Formula, Space group, System, Functional, Remark, Result
isolated system of one neutral copper atom and one neutral tungsten atom, -, "head-on impact, CM-frame energies, lowest electronic state obtained", scalar-relativistic PBE0, "not checked against measurements; lacks spin-orbit coupling, which matters here", internuclear separation at closest approach for E = 1 eV 1.866 Å; internuclear separation at closest approach for E = 3 eV 1.753 Å; internuclear separation at closest approach for E = 10 eV 1.553 Å; internuclear separation at closest approach for E = 30 eV 1.328 Å; internuclear separation at closest approach for E = 100 eV 1.078 Å
Si–Si bond rupture in aqueous medium with HF2⁻ as the etching species (silicon represented by the cluster Si(SiH3)2(OH)–SiH3), -, "1 further explicit water, etchant at 1 mol/L, associative path", r2SCAN-D4/SMD//B3LYP-D4, "this method missed its lab check; with so few waters the separated reactants lie too high, so the etchant seems too reactive", "Gibbs free energy of the reactant complex relative to the separated reactants at 25 °C 9.2 kJ/mol; Gibbs energy of activation Δ‡G for TS1 measured from the isolated reactants (formation of the Si-F bond, 25 °C) 50.1 kJ/mol; G(first intermediate, adduct) − G(separated reactants) at 25 °C 35.4 kJ/mol; second-intermediate free energy referenced to the free reactants (bond broken, entering group bonded to the centre, 25 °C) 57.2 kJ/mol; ΔGPC relative to isolated reactants (T = 25 °C) -84.3 kJ/mol"
gas-phase reaction Ag(hfac) + H2O → Ag(OH) + Hhfac, -, hfac: hexafluoroacetylacetonato, ωB97M(2)//PBE0-D3(BJ), not checked against measurements, enthalpy of reaction at 298 K 126.9 kJ/mol
molybdenum phosphide (MoP), No. 187, "free-standing (0001) slab, 0.8 nm thick,, 5 atomic layers, symmetric Mo termination", PBEsol on rescaled r2SCAN geometries, functionals differ widely on its moments, max. site magnetic moment 0.00 μB
Pd adatom on free-standing monolayer h-BN, -, -, dielectric-dependent range-separated hybrid r2SCAN, such values missed their lab check, donor level (0/+) above Ev 1.57 eV; ε(+1/0) vs. vacuum -6.28 eV; acceptor level (−/0) above Ev 6.46 eV; ε(0/-1) vs. vacuum -1.38 eV
asymmetric 43.2° grain boundary (5 -8 4)/(-10 -2 1) (Σ35) in L12 Ni3Si, -, -, PBEsol + Landauer transport, "the same calculation in r2SCAN missed its lab check on pure metals' clean boundaries; may depend on the cell's size; a form of nearly equal energy has another resistance; without spin, though a magnetic state lies lower", area-normalized resistance 10.5 fΩ m²; 1 − T̄ for electrons incident from the (5 -8 4) grain (T̄ = mean transmission probability) 75.4 %; 1 − T̄ for electrons incident from the (-10 -2 1) grain (T̄ = mean transmission probability) 73.5 %; Landauer conductance per unit area 0.07114 ×10¹⁵ S/m²
"yttrium-doped Hf0.5Zr0.5O2 in the polar Pca2_1 phase, Y on 6.25% of cation sites with compensating V_O on 1.56% of O sites", -, "(111) film, -3% epitaxial strain, one Hf15Zr15Y2O63 SQS supercell", r2SCAN+rVV10, -, calculated density 8.277 g/cm3; effective polar-mode frequency 310 cm-1
a-Si3N4 with an areal density of 4.3 per nm² for NH2 and 4.3 per nm² for NH, -, "bis(ethylcyclopentadienyl)ruthenium adsorbed on a full inhibitor layer of CF3COOH (bound by CF3COOH + NH2* → C2O2F3* + NH3; 3.4 per nm²), 1.16 nm² supercell", transition-state theory on r2SCAN+rVV10, not checked against measurements; one patch of a glass that a learned potential made; the slab has a lower form; with estimated vibrations, "Arrhenius desorption activation energy of the intact molecule at 250 °C 0.67 eV; log10(ν_des / s⁻¹) for desorption of the intact molecule at 250 °C 18.2; lg(k_des/s⁻¹), molecular desorption, T = 150 °C 10.2; lg(k_des/s⁻¹), molecular desorption, T = 250 °C 11.8; lg(k_des/s⁻¹), molecular desorption, T = 350 °C 12.8"
otherwise H-passivated Si(001)-2×1 surface with rebonded SB steps, -, "reaction AsH3(g) → AsH2* + H* (dissociative adsorption) at the two atoms of the upper terrace's last dimer (bare Si and bare Si), 4.73 nm² surface cell", transition-state theory on HSE06-D3(BJ)//r2SCAN+rVV10 with a ωB97M-V cluster correction, r2SCAN+rVV10 missed its lab check on barriers, "log₁₀ of the rate of crossing the barrier from the gas, per free site, in s⁻¹, at p = 1 Torr and T = 400 °C 2.5; log₁₀ of the rate of crossing the barrier from the gas, per free site, in s⁻¹, at p = 1 Torr and T = 600 °C 2.5; log₁₀ of the rate of crossing the barrier from the gas, per free site, in s⁻¹, at p = 1 Torr and T = 800 °C 2.6; log₁₀ of the rate of crossing the barrier from the gas, per free site, in s⁻¹, at p = 1 Torr and T = 1000 °C 2.7; log10 of the rate constant in s⁻¹ from the adsorbed state at 400 °C 8.1; log10 of the rate constant in s⁻¹ from the adsorbed state at 600 °C 9.2"
C2H4 on rutile TiO2(110) with a chlorinated surface of 2.6 terminal and 2.6 bridging Cl per nm², -, "adsorbed without dissociation, 0.87/nm²", HSE06-D3//r2SCAN+rVV10, not checked against measurements; depends on the slab's thickness, "adsorption energy, defined as E(adsorbate/surface) − E(surface) − E(free adsorbate) -0.61 eV"
polar orthorhombic ZrO2 with Ge substituting for 6.25% of the cations, -, "Zr30Ge2O64 SQS supercell, one configuration, matched to the polar phase's (001) plane at 0% biaxial strain, own lowest-energy orientation", GGA-PBEsol, not checked against measurements, ΔE vs. polar Pca21 film 0.0 meV per formula unit
Heusler SnCuRh2, No. 225, -, LAK, not checked against measurements, "total Fermi surface area, summed over both spins 22.8 Å⁻²; average carrier speed at the Fermi level 7.21 ×10⁵ m/s; electronic density of states at the Fermi energy, N(EF) 0.394 states/(eV atom)"
the aqueous cleavage of the Ge-Ge bond of Ge(GeH3)(OH)2-GeH3 (a cluster model of germanium) by F⁻ with NH4⁺, -, "3 further explicit waters, etchant at 1 mol/L, its parts already together, associative path", PBE0-D3(BJ)/SMD//B3LYP-D4, this method missed its lab check; ωB97M-V's barriers for Ge and SiGe are far above those from measured etch rates, Gibbs free energy barrier at 25 °C (largest rise from the reactants or any preceding minimum) 111.1 kJ/mol; decadic logarithm of the Eyring–Polanyi rate per bond in s⁻¹ at 25 °C with the pre-formed etchant complex at 1 mol dm⁻³ -6.7
sapphire (aluminum oxide), -, "Pd_Al defect, total spin moment of 2 μB in the -1 charge state and 1 μB in the -2 charge state", DD-r2SCAN, -, double acceptor level (2−/−) above Ev 6.87 eV; double acceptor level (2−/−) below Ec 3.28 eV
the reaction CH3C(C)C(C)CHCHCC* → CH2C(C)C(C)CHCHCC* + H* on Ru(0001), -, -, r2SCAN+rVV10//rev-vdW-DF2, the same calculation in rev-vdW-DF2 missed its lab check, activation energy (Ea) relative to the adsorbed reactant state 0.75 eV
amorphous SiO2 film surface with an areal OH density of 4.1/nm², -, "reaction [C4H12NSi]* + Mo(CO)6 → [C4H12NSi]Mo(CO)5* + CO at a full inhibitor layer of bis(dimethylamino)dimethylsilane (bound by SiMe2(NMe2)2 + H* → SiC4H12N* + C2H7N; 2.1 per nm²), surface cell area 1.45 nm², p = 10 Pa", transition-state theory on HSE06-D3(BJ)//r2SCAN+rVV10, not checked against measurements; one patch of a glass that a learned potential made; the slab has a lower form; with estimated vibrations, "log k (base 10, k in s⁻¹) for the surface reaction from the adsorbed state at 250 °C -4.0"